Computed values

a-Ge0.47Te0.14Se0.39 by r²SCAN with HSE06's shift (remark: a learned potential made the glass; this method failed a lab check: Tauc gap, between like materials) => computed Tauc band gap 0.726 eV
a-Hf0.53La0.38Zr0.09O1.81 by r²SCAN with HSE06's shift (remark: a learned potential made the glass) => computed Tauc band gap 5.46 eV, n(633 nm) 2.079
a-Hf0.7Ti0.3O2 by r²SCAN with HSE06's shift (remark: a learned potential made the glass) => computed Tauc band gap 4.34 eV, n(633 nm) 2.150
a-Al0.52Zr0.41Ta0.07O1.775 by r²SCAN with HSE06's shift (remark: a learned potential made the glass) => computed Tauc band gap 5.23 eV, n(633 nm) 1.960
amorphous Hf94Si6 oxynitride with 14% N by r²SCAN with HSE06's shift (remark: a learned potential made the glass) => computed Tauc band gap 4.20 eV, n(633 nm) 2.165
a-Ga0.18Ge0.5Se0.32 by r²SCAN with HSE06's shift (remark: a learned potential made the glass; this method failed a lab check: Tauc gap, between like materials) => computed Tauc band gap 0.798 eV
a-Ge0.16Te0.42Se0.29S0.13 by r²SCAN with HSE06's shift (remark: a learned potential made the glass; this method failed a lab check: Tauc gap, between like materials) => computed Tauc band gap 0.854 eV
amorphous Ge40Te43S17 by r²SCAN with HSE06's shift (remark: a learned potential made the glass; this method failed a lab check: Tauc gap, between like materials) => computed Tauc band gap 0.560 eV
a-Ta0.68Al0.32O2.18 by r²SCAN with HSE06's shift (remark: a learned potential made the glass) => computed Tauc band gap 4.78 eV, n(633 nm) 2.000
a-AlZrOxNy (Al:Zr = 91:9, O:N = 59:41) by r²SCAN with HSE06's shift (remark: a learned potential made the glass) => computed Tauc band gap 4.30 eV, n(633 nm) 1.940
a-Ge0.24Sb0.2Te0.56 by r²SCAN with HSE06's shift (remark: a learned potential made the glass; this method failed a lab check: Tauc gap, between like materials) => computed Tauc band gap 0.498 eV
amorphous Sb34Ge31Te35 by r²SCAN with HSE06's shift (remark: a learned potential made the glass; this method failed a lab check: Tauc gap, between like materials) => computed Tauc band gap 0.397 eV
a-Ti0.85Hf0.15O2 by r²SCAN with HSE06's shift (remark: a learned potential made the glass) => computed Tauc band gap 4.09 eV, n(633 nm) 2.368
amorphous Hf79Zr21 oxide by r²SCAN with HSE06's shift (remark: a learned potential made the glass) => computed Tauc band gap 5.30 eV, n(633 nm) 2.108
a-SiBaMgOxNy (Si:Ba:Mg = 79:11:10, O:N = 46:54) by r²SCAN with HSE06's shift (remark: a learned potential made the glass) => computed Tauc band gap 5.00 eV, n(633 nm) 1.812
a-Bi0.17Ti0.13Ga0.06Te0.64O1.885 by r²SCAN with HSE06's shift (remark: a learned potential made the glass) => computed Tauc band gap 3.59 eV, n(633 nm) 2.227